According to HISS, a neutral missing W atom in a sheet of WMoSeTe3 (36-atom host supercell) (remark: doubtful) has an E_vac − E_VBM of 5.09 eV.
At the revPBE0 level, Te substituting for I (site 3 of 3) in Ba4PI5 (P-1) (1 in 15) shows a calculated electronic gap between occupied and empty levels of 1.887 eV and a total magnetic moment per cell of 1 μ_B.
At the r2SCAN meta-GGA level, the SrAu4CuGa2(10-10) surface (R-3m) (5.1 Å thick layer) shows a work function of 3.65 eV.
According to MACE-MPA-0+D3(BJ) (machine-learned potential), strontium metatantalate (C2/m) has a formation enthalpy of -3.19 eV atom⁻¹.
At the DFT-LDA level, a substitutional As impurity at the P site (site 5 of 7) in Ga2Al5P7 (R3m) (substitution level 1/21) (remark: doubtful: it includes the strain energy of another functional's geometry) shows a substitutional energy of 0.32 eV.
According to r2SCAN+SOC, the Rb2ZrCl4Br2(010) surface (C2/m) (7.2 Å thick layer) has an E_vac − E_VBM of 7.23 eV.
At the HISS level, the PtPd3Bi8(0001) surface (R-3) (3.9 Å thick layer) (remark: doubtful) shows a work function of 3.96 eV.
According to HSE06 hybrid DFT, a (100) film of CaAuGa (about 8 Å thick (on the ordered crystal's own axes), with Y for the outermost Ca) has a work function of 3.19 eV.
At the DFT-LDA level, V2Cr2Al5 (Immm) (remark: doubtful: it includes the strain energy of another functional's geometry) shows a formation energy referenced to the I4/mmm phases of V4Al5 and Cr4Al5 of 12.22 meV atom⁻¹.
According to r2SCAN meta-GGA, BeCu2SiTe4 (I-42m) has a lattice parameter a of 5.810 Å and a length of lattice vector c of 11.90 Å.
At the mTASK level, the NaBeP(11-20) surface (P-6m2) (14.6 Å thick layer) shows an EA of 2.17 eV.
At the r2SCAN+rVV10 level, the WCo2Pt(100) surface (I-4m2) (7.3 Å thick layer) shows a magnetization M of 0.70 μB/atom.
At the HSE06 hybrid DFT level, the LaPtPdAl2(100) surface (P4/nmm) (6.5 Å thick layer) shows a DOS near E_F (about ±0.2 eV) of 0.455 states/eV per atom.
At the DFT (PBEsol) level, a neutral missing Cl atom (4-fold site) in KNa2SbCl6 (R3) (30-atom supercell, referenced to the pure elements) shows a formation enthalpy of 2.76 eV.
At the HSE06 hybrid DFT level, a substitutional Bi impurity at the Te site (site 4 of 4) in Cd5HgS2Te4 (P3m1) (substitution level 1/12) shows a calculated max. energy gap near E_F of 0.347 eV and a calculated electronic gap between occupied and empty levels of 0.000 eV.
At the r2SCAN+rVV10 level, the Hf2TaNi(110) surface (P4/mmm) (8.8 Å thick layer) shows an E_surf of 2.25 J/m2.
According to DFT (PBEsol), a neutral Ti-on-Sr antisite defect in cubic strontium titanate (Pm-3m) (40-atom host supercell) (remark: doubtful: the cell's symmetry or starting geometry may have kept it from a lower structure) has a total magnetic moment per cell of 1.992 μ_B and a maximum local spin moment of 1.416 μ_B.
According to r2SCAN+SOC, a substitutional W impurity at the Sc site (site 1 of 3) in Sc7P3 (P63mc) (substitution level 1/28) has a DOS near E_F (about ±0.4 eV) of 0.795 states/eV per atom.
According to r2SCAN meta-GGA, Mg5In4Al (P4/mmm) has a lattice parameter a of 3.198 Å, a length of lattice vector c of 21.46 Å, a crystallographic density D_x of 4.598 g/cc, an average nearest-neighbor distance ⟨d_NN⟩ of 3.098 Å and a smallest interatomic separation of 3.003 Å.
At the DFT (PBEsol) level, the Pt3Ni4(11-20) surface (R3m) (6.6 Å thick layer) shows a magnetization M of 0.57 μB/atom.
At the PET-OMat-S (machine-learned potential) level, TiNbSb (P4/nmm) shows an elastic stiffness constant C44 of 71.18 GPa, a ν_H of 0.278, a v_L (polycrystal) of 5.380 km s⁻¹, a transverse acoustic velocity v_T in polycrystalline form of 2.983 km s⁻¹ and a Debye temperature derived from elastic moduli of 371.6 K.
According to HSE06 hybrid DFT, a neutral missing Sn atom (site 2 of 2) in SnGe3 (R3m) (in the germanium-rich limit, using a cell of 32 atoms) (remark: doubtful: it includes the strain energy of another functional's geometry) has a formation enthalpy of 2.98 eV.
At the r2SCAN-L level, HfPtZn (P-62m) shows a DOS near E_F (about ±0.4 eV) of 0.586 states/eV per atom.
According to DFT (PBEsol), Ti6Ga2As (P-62m) has a volume of 15.9 Å3/atom.